ordered BaHf0.5Zr0.5F6 [C222], under biaxial strain of +1.5% in the (100) plane, other dimensions fixed | r2SCAN meta-GGA (remark: doubtful: two programs disagree under PBEsol) | strain-induced change in total energy 3.066 meV/atom
AgSnSb [F-43m] | r2SCAN meta-GGA | volume per atom 26 A^3/atom
PtNi2Ga [I-4m2], at 2.5 GPa | DFT (PBEsol) | volume per atom 12 A^3/atom
ordered Sc3Al0.5Ga0.5O [Fmmm], under uniaxial strain of -1% in the [010] direction | r2SCAN+SOC | density of states within about 0.2 eV of the Fermi energy 0.520 states/eV per atom